compound	theory	remark	calculated insulator gap [eV]
a-Be2La2O5 deposited on 4H-SiC	dielectric-dependent PBE0	a learned potential made the glass	5.90
a-La0.6Al0.4O1.5 deposited on 4H-SiC	dielectric-dependent PBE0	a learned potential made the glass	5.97
a-Al0.5Ta0.5O1.22N0.52 deposited on GaN	dielectric-dependent PBE0	a learned potential made the glass	4.48
a-Al0.7Sc0.3O1.5 deposited on 4H-SiC	dielectric-dependent PBE0	a learned potential made the glass	6.78
a-La0.6Zr0.4O1.24N0.31 deposited on 4H-SiC	dielectric-dependent PBE0	a learned potential made the glass	4.15
a-BaO deposited on GaN	dielectric-dependent PBE0	a learned potential made the glass	3.70
a-Y0.6Al0.4O1.09N0.27 deposited on 4H-SiC	dielectric-dependent PBE0	a learned potential made the glass	4.72
amorphous Sr2Y2O5 on 4H-SiC	dielectric-dependent PBE0	a learned potential made the glass	5.11
a-SrO deposited on 4H-SiC	dielectric-dependent PBE0	a learned potential made the glass	4.12
a-Ga0.6Zr0.4O1.7 deposited on 4H-SiC	dielectric-dependent PBE0	a learned potential made the glass	5.29
a-Zr0.6Si0.4O2 deposited on 4H-SiC	dielectric-dependent PBE0	a learned potential made the glass	6.73
a-Ca2Ta2O7 deposited on 4H-SiC	dielectric-dependent PBE0	a learned potential made the glass	6.34